DFT results

Crystal & Symmetry & Method & Result \\
\hline
Ba2PdZn4Ga3 & No. 115 & r2SCAN & average QTAIM charge of Ba 1.23 e; average QTAIM charge of Pd -0.70 e; average QTAIM charge of Zn -0.14 e; average QTAIM charge of Ga -0.40 e \\
Hf2Co3Ga & No. 194 & r2SCAN & average QTAIM charge of Hf 1.39 e; average QTAIM charge of Co -0.71 e; average QTAIM charge of Ga -0.66 e \\
Ti2IrZn5 & No. 55 & r2SCAN & average QTAIM charge of Ti 1.36 e; average QTAIM charge of Ir -1.57 e; average QTAIM charge of Zn -0.23 e \\
SrN2I2 & No. 12 & r²SCAN+rVV10 & average QTAIM charge of Sr 1.54 e; average QTAIM charge of N -0.01 e; average QTAIM charge of I -0.76 e \\
GdMgGa & No. 189 & r2SCAN & average QTAIM charge of Gd 1.32 e; average QTAIM charge of Mg 1.36 e; average QTAIM charge of Ga -2.68 e \\
K2BaPuBr8 & No. 10 & r²SCAN+U & average QTAIM charge of K 0.86 e; average QTAIM charge of Ba 1.60 e; average QTAIM charge of Pu 2.13 e; average QTAIM charge of Br -0.68 e \\
Lu2Fe3Si5 & No. 128 & r2SCAN & average QTAIM charge of Lu 1.58 e; average QTAIM charge of Fe -0.47 e; average QTAIM charge of Si -0.35 e \\
Y3Sc7 & No. 12 & r2SCAN & average QTAIM charge of Y 0.54 e; average QTAIM charge of Sc -0.20 e \\
BaCaPt2Sn4 & Amm2 & r2SCAN & average QTAIM charge of Ba 1.21 e; average QTAIM charge of Ca 1.42 e; average QTAIM charge of Pt -1.42 e; average QTAIM charge of Sn 0.05 e \\
K2MgPuSe4 & No. 10 & r²SCAN+rVV10 & average QTAIM charge of K 0.79 e; average QTAIM charge of Mg 1.69 e; average QTAIM charge of Pu 1.85 e; average QTAIM charge of Se -1.28 e \\
Sr3Ag2Sn4 & No. 12 & r2SCAN & average QTAIM charge of Sr 1.42 e; average QTAIM charge of Ag -0.67 e; average QTAIM charge of Sn -0.73 e \\
C4H4ON2S & No. 2 & r²SCAN+rVV10 & average QTAIM charge of C 0.66 e; average QTAIM charge of H 0.33 e; average QTAIM charge of O -1.24 e; average QTAIM charge of N -1.34 e; average QTAIM charge of S -0.04 e \\